Calculated properties

Q: What does DFT (r2SCAN) give for WOF₄(120) surface [I4]?
A: The surface energy is 0.06 J/m².

Q: What does DFT (r2SCAN) give for Cu₁₂Be₃Si₄ [I4̄3d] (wavelength: 633, thickness: 10)?
A: The least plasma energy over polarisations is 3.85 eV, the ratio of the second-greatest to the greatest of the three principal plasma energies is 1, the reflectance at 633 nm is 59 %, the plasmonic quality −ε1/ε2 at 633 nm is 0.15, the lightness L* is 81 and the redness a* is 0.00.